Within r²SCAN, an O atom (bonded to 1 Ga and 3 Zn at 1.96 to 2.11 Å) in low-density a-InGaZnO4 (ρ = 5.53 g/cm³) (defect-free, melt-quenched sample 3) (remark: such values missed their lab check; a learned potential made the glass) is found to have an electric quadrupole coupling constant C_Q of the O-17 nucleus of 1.78 MHz and an asymmetry parameter of the nuclear quadrupole interaction of 0.68. Within LAK on r²SCAN geometries, an O atom (bonded to 4 Zn; 3.15 Å from the defect) at an O vacancy (charge +2; the missing O was bonded to 1 Ga and 3 Zn; nearest metals Zn at 1.9 Å, Zn at 2.4 Å, Ga at 2.8 Å, Zn at 3.0 Å and Zn at 3.1 Å) in a-InGaZnO (In:Ga:Zn = 1:3:6) (remark: such values missed their lab check; a learned potential made the glass) is found to have an electric quadrupole coupling constant C_Q of the O-17 nucleus of 3.27 MHz. An O atom (bonded to 3 In; 3.98 Å from the defect) at interstitial H (charge -1; as a hydroxyl; nearest metals In at 2.4 Å, In at 2.4 Å, In at 2.5 Å, In at 2.9 Å and Ga at 3.0 Å) in a-InGaZnO (In:Ga:Zn = 4:1:1) was studied in LAK on r²SCAN geometries (remark: such values missed their lab check; a learned potential made the glass; metals trap two of the electrons, and in HSE06 such forms are almost never as stable as charge +1; includes a lasting rearrangement of the glass), where its electric quadrupole coupling constant C_Q of the O-17 nucleus equals 4.19 MHz. Within r²SCAN with semicore states, an O atom (bonded to 1 In and 2 Ga at 1.87 to 2.10 Å) in a-In-Ga-O (cation ratio In:Ga = 3:1) (defect-free, melt-quenched sample 2) (remark: such values missed their lab check; a learned potential made the glass) is found to have an electric quadrupole coupling constant C_Q of the O-17 nucleus of 5.90 MHz. Within HSE06 on r²SCAN geometries, an O atom (bonded to 2 In and 2 Zn; 3.18 Å from the defect) at interstitial H (charge +1; as a hydroxyl; nearest metals Zn at 2.2 Å, Zn at 2.5 Å, In at 2.6 Å, In at 2.8 Å and In at 2.8 Å) in a-InGaZnO (In:Ga:Zn = 1:1:2) (remark: such values missed their lab check; a learned potential made the glass) is found to have an electric quadrupole coupling constant C_Q of the O-17 nucleus of -3.53 MHz. Within LAK on r²SCAN geometries, an O atom (bonded to 2 In and 2 Zn; 3.89 Å from the defect) at an O vacancy holding two H (charge +2; as one H on metal and a hydroxyl; the missing O was bonded to 4 In; nearest metals In at 2.0 Å, In at 2.3 Å, In at 2.4 Å, In at 2.7 Å and In at 3.6 Å) in a-InGaZnO (In:Ga:Zn = 2:1:1) (remark: such values missed their lab check; a learned potential made the glass) is found to have an electric quadrupole coupling constant C_Q of the O-17 nucleus of 1.86 MHz. An O atom (bonded to 4 In; 3.29 Å from the defect) at an O vacancy holding two H (charge 0; as two H on metals; the missing O was bonded to 4 In; nearest metals In at 2.0 Å, In at 2.1 Å, In at 2.9 Å, In at 3.2 Å and In at 3.6 Å) in In2O3 in the amorphous state was studied in HSE06 on r²SCAN geometries (remark: such values missed their lab check; a learned potential made the glass; the structure isn't a minimum in HSE06), where its electric quadrupole coupling constant C_Q of the O-17 nucleus equals 3.04 MHz. An O atom (bonded to 1 Ga and 2 Zn at 1.81 to 1.88 Å) in a-InGaZnO (In:Ga:Zn = 1:3:2) (defect-free, melt-quenched sample 4) was studied in r²SCAN (remark: such values missed their lab check; a learned potential made the glass), where its electric quadrupole coupling constant C_Q of the O-17 nucleus equals 4.97 MHz and its asymmetry parameter of the nuclear quadrupole interaction equals 0.38.